First-principles data

At the rev-vdW-DF2 level, the band of the bend of CH bonded to two C and O (mixed with the umbrella of CH3 bonded to C; 3 modes per cell) at the reacting site after the step O-SiMe3* + [AlMe2(OiPr)]2 → O-Al2Me3(OiPr)2* + SiMe4 (earlier: SiMe3(NMe2) binds at O-H and loses NMe2 as HNMe2) on (101)-oriented alpha-cristobalite SiO$_2$ with 4.9 Q3 Si-OH surface sites per nm² (1.6 nm² cell) (remark: not checked against measurements; the product may have lower forms) shows an infrared intensity (per cell, field normal to the surface) of 4.2 km/mol.